Simulation summary

- bare TiN(100), surface Ti atom (bonded to 5 N, and to C of the adsorbate; 0.1 Å above the adsorbate-free surface's top heavy atom) beside intact adsorbed Mo(CO)6, coverage 0.86 per nm²: PBEsol ΔSCF on r2SCAN+rVV10 geometries (remark: its lab check passed, but had no case like this; its calibration, in a metal, may not carry over) core-level Ti 2p3/2 binding energy (from the Fermi level, calibrated to one measured line) 454.68 eV